Computed values

According to DFT-PBEsol, NiSi2 as a non-crystalline solid (melt-quenched) (remark: a learned potential made the glass) has a shortest Ni–Ni distance of 2.38 Å, a Ni–Si distance of closest approach of 2.17 Å and a shortest Si–Si distance of 2.30 Å.

According to DFT-PBEsol, antisite mixing between the sublattices of trigonal Al3Ni2 (P-3m1) (long-range order parameter 0.00, where 1 is ordered and 0 random) (remark: the lattice partly rebuilt itself on relaxing; a cell changed shape, which a film might not allow) has a shortest Ni–Ni distance of 2.30 Å, a closest Ni···Al contact of 2.25 Å and a shortest Al–Al distance of 2.46 Å.